Simulation summary

formula & space group & theory & result \\
\hline
ilmenite-type TlSbO$_{3}$ & - & r2SCAN+rVV10 & effective mass of electrons in the (001) plane 2.4 m0; electron effective mass along c 1.1 m0 \\
trigonal KLiSnCl$_{6}$ & P$\bar{3}$1c & r2SCAN+rVV10 & effective mass of electrons in the (001) plane 1.8 m0; electron effective mass along c 2.5 m0 \\
ZrICl2 & Cmcm & r2SCAN+rVV10 & electron effective mass along [010] 0.87 m0; electron effective mass along c 2.6 m0; m$_{e}$* along a 2.7 m0 \\
rhombohedral Mg$_{3}$NpO$_{6}$ & R$\bar{3}$ & r2SCAN meta-GGA & effective mass of electrons in the (001) plane 24 m0; electron effective mass along c 25 m0 \\
tetragonal ordered KMgAs$_{0.5}$P$_{0.5}$ & P4mm & r2SCAN+rVV10 & effective mass of electrons in the (001) plane 0.21 m0; electron effective mass along c 0.24 m0 \\
monoclinic TlHgMnCl$_{5}$ & C2/c & r2SCAN+U+rVV10 & electron effective mass along c 0.89 m0; electron effective mass along [010] 3.3 m0; effective electron mass along a* 4.0 m0 \\
orthorhombic CsLiCdP$_{2}$O$_{7}$ & Pmc2$_{1}$ & r2SCAN meta-GGA & m$_{e}$* along a 0.55 m0; electron effective mass along [010] 0.59 m0; electron effective mass along c 0.59 m0 \\
ZnAl4S7 & Pmn21 & r2SCAN+rVV10 & electron effective mass along c 0.41 m0; m$_{e}$* along a 0.68 m0; electron effective mass along [010] 0.71 m0 \\
monoclinic Ba$_{4}$SbAsI$_{2}$ & P2/m & r2SCAN+rVV10 & electron effective mass at 6° from [10$\bar{1}$] 0.48 m0; electron effective mass perpendicular to that direction 0.41 m0 \\
Cs2PO3F & Pnma & r2SCAN meta-GGA & m$_{e}$* along a 0.42 m0; electron effective mass along [010] 0.48 m0; electron effective mass along c 0.49 m0 \\
triclinic C$_{17}$H$_{19}$MnO$_{2}$ & P$\bar{1}$ & r2SCAN+rVV10 & effective electron mass along a direction 20° from [010] 7.8 m0; electron effective mass at 15° from [011] 31 m0 \\
Ge2SiO6 & Ibam & r2SCAN meta-GGA & electron effective mass along [010] 0.48 m0; electron effective mass along c 0.51 m0; m$_{e}$* along a 0.53 m0 \\
triclinic V$_{4}$O$_{5}$F$_{7}$ & P1 & r2SCAN+U & electron effective mass along c 2.7 m0; electron effective mass at 14° from [110] 14 m0; electron effective mass at 15° from [1$\bar{1}$0] 20 m0 \\
orthorhombic K$_{4}$BaH$_{6}$ & Cmcm & r2SCAN meta-GGA & electron effective mass along [010] 0.44 m0; m$_{e}$* along a 0.68 m0; electron effective mass along c 1.6 m0 \\
rhombohedral KPaAs$_{2}$ & R$\bar{3}$m & r2SCAN+rVV10 & effective mass of electrons in the (001) plane 11 m0; electron effective mass along c 3.9 m0 \\
orthorhombic Ag$_{5}$BiS$_{4}$ & Immm & r2SCAN meta-GGA & m$_{e}$* along a 0.16 m0; electron effective mass along [010] 0.38 m0; electron effective mass along c 16 m0 \\